Formula & Symmetry & System & Method & Remark & Result \\
\hline
Rh$_{2}$FeS$_{4}$ & #2 & fixed FeRh$_{2}$Se$_{4}$ cell & DFT-r2SCAN & - & net spin moment 0.00 μB/atom \\
MnPtS4 & C2/m & - & r2SCAN+rVV10 & - & mean atomic volume 18.8 A^3/atom \\
C$_{3}$H$_{5}$N$_{3}$O$_{8}$ & #36 & - & HISS & - & calculated band gap 6.53 eV \\
Al$_{2}$V & #139 & - & WC & not the ground state & density of electronic states g(E) within roughly 0.2 eV on either side of the Fermi level 0.933 states/eV per atom; Fermi velocity averaged over the Fermi surface 2.748 10⁵ m/s; spin polarisation of the electronic states near the Fermi level 23.12 %; maximum local spin moment 0.515 Bohr magnetons \\